| compound | symmetry | functional | density of states within about 0.2 eV of the Fermi level [states/eV per atom] | spin polarisation near the Fermi level [%] | largest spin moment on one atom [μB] |
|---|---|---|---|---|---|
| Sr2FeTaO6 | P4/mmm | r²SCAN | 0.143 | -67.46 | 4.005 |